Tl2ThSnS4 (space group P2/m) / r2SCAN (remark: doubtful) / m$_{h}$* (harmonic average over directions) 0.329 mₑ
Ni$_{2}$PdSn (space group Cmcm) / HISS / computed band gap 0.0 eV
Ga$_{3}$AlN$_{3}$As (space group Pm) / r2SCAN-L / average volume per atom 14 Å^3/atom
In$_{2}$Ga$_{3}$P$_{2}$Bi$_{3}$ (space group R3m) / PBEsol / single-crystal elastic constant C33 90.07 GPa / single-crystal elastic constant C44 18.62 GPa / Poisson's ratio from the Hill-averaged bulk and shear moduli 0.314 / longitudinal sound velocity v$_{l}$ (polycrystalline) 3.408 km/s / isotropic aggregate V$_{S}$ 1.775 km/s / elastic Debye temperature θ$_{D}$ 192.4 K
K2AsF5 (space group I4mm) / rSCAN / average volume per atom 17 Å^3/atom
KInS2 (space group R-3m) / HSE06 / formation energy from the elements -1.0 eV/atom
NbW6 (space group R-3m) / PBEsol / bulk modulus B$_{0}$ 304 GPa
LaPtSn (space group P-6m2), -3.6% biaxial strain in the (11-20) plane / r2SCAN+rVV10 (remark: doubtful) / E$_{strain}$ 22.79 meV per atom